{"compound": "CePdGa6", "space_group": "#123", "method": "DFT-PBE", "formation energy [eV/atom]": -0.48}
{"compound": "Ni2CuSn", "space_group": "#156", "method": "DFT (LDA)", "remark": "doubtful: it includes the strain energy of another functional's geometry", "formation energy [eV/atom]": -0.12}
{"compound": "magnesium silicide (Mg2Si)", "space_group": "#225", "observed": "formation enthalpy = -63.59 kJ/mol (cubic)", "method": "DFT-r2SCAN", "formation energy [eV/atom]": -0.21}
{"compound": "RbInH4", "space_group": "#119", "method": "MACE-MPA-0+D3(BJ) (machine-learned potential)", "formation energy [eV/atom]": -0.10}
{"compound": "HfNbTi2Si4", "space_group": "#47", "method": "DFT-PBEsol", "remark": "doubtful: it includes the strain energy of another functional's geometry", "formation energy [eV/atom]": -0.54}
{"compound": "Au2PdPbO4", "space_group": "#119", "method": "SevenNet-0 (machine-learned potential)", "formation energy [eV/atom]": -0.16}
{"compound": "Al2Ge4O11", "space_group": "P-1", "method": "MACE-MPA-0+D3(BJ) (machine-learned potential)", "formation energy [eV/atom]": -2.21}
{"compound": "La3YO6", "space_group": "#6", "method": "MACE-MPA-0 (machine-learned potential)", "formation energy [eV/atom]": -3.60}
{"compound": "VTa3Si4", "space_group": "Pmm2", "method": "rev-vdW-DF2", "remark": "doubtful: it includes the strain energy of another functional's geometry", "formation energy [eV/atom]": -0.24}
{"compound": "MgCd2Sn3O6", "space_group": "#156", "method": "DFT-r2SCAN", "remark": "doubtful: it includes the strain energy of another functional's geometry", "formation energy [eV/atom]": -1.25}
{"compound": "PdNiCu4Ga4", "space_group": "#99", "method": "DFT-PBE", "remark": "doubtful: it includes the strain energy of another functional's geometry", "formation energy [eV/atom]": -0.12}
{"compound": "Ba2SnMnO6", "space_group": "#123", "method": "DFT-PBE", "remark": "not the ground state", "formation energy [eV/atom]": -2.14}
{"compound": "LaSbRu2O6", "space_group": "#146", "method": "rSCAN", "remark": "doubtful: it includes the strain energy of another functional's geometry", "formation energy [eV/atom]": -1.74}
{"compound": "ScSb3Se3Te3", "space_group": "#160", "method": "PBE+D3(BJ)", "formation energy [eV/atom]": -0.46}
{"compound": "GeSiCSn", "space_group": "#156", "method": "DFT-r2SCAN", "formation energy [eV/atom]": 0.50}
{"compound": "HfW3Ge2Si6", "space_group": "#8", "method": "WC", "remark": "doubtful: it includes the strain energy of another functional's geometry", "formation energy [eV/atom]": -0.31}
{"compound": "η2-AlCu", "system": "initial space group P-1", "observed": "formation enthalpy = -9.8 kcal/mol (298 K)", "method": "DFT (LDA)", "formation energy [eV/atom]": -0.25}
{"compound": "ordered Zn0.75Cd0.25F2", "space_group": "#221", "method": "DFT-PBE", "formation energy [eV/atom]": -2.14}
{"compound": "GeSSe", "system": "2D form", "method": "revPBE", "formation energy [eV/atom]": -0.11}
{"compound": "Er3CoGaS7", "space_group": "P63", "method": "DFT-PBE", "formation energy [eV/atom]": -1.74}
{"compound": "Sr2TiCoO6", "space_group": "P4/mmm", "method": "DFT-PBEsol", "formation energy [eV/atom]": -2.55}
{"compound": "RuWCN", "space_group": "P63mc", "method": "DFT-PBEsol", "formation energy [eV/atom]": 0.17}
{"compound": "BaGeO2S", "space_group": "#123", "method": "MACE-MPA-0 (machine-learned potential)", "formation energy [eV/atom]": -1.54}
{"compound": "MoZrN2", "space_group": "P4/mmm", "method": "vdW-DF-C09", "remark": "doubtful: it includes the strain energy of another functional's geometry", "formation energy [eV/atom]": -1.37}